First-principles data

| Crystal | Symmetry | Functional | Result |
|---|---|---|---|
| CuZnTe$_2$ | I$\bar{4}$2d | r2SCAN+rVV10 | states at Fermi level with spin-orbit coupling 0.57 per eV per atom |
| Sr2NiAuN | P4/mmm | DFT (r2SCAN) | field gradient Vzz (Sr) -12.3 ×10²¹ V/m²; field gradient's asymmetry (Sr) 0.38; quadrupole coupling size (Sr) 90.4 MHz; highest NQR line (Sr) 14.9 MHz; field gradient Vzz (Ni) -1.60 ×10²¹ V/m²; field gradient's asymmetry (Ni) 0.00 |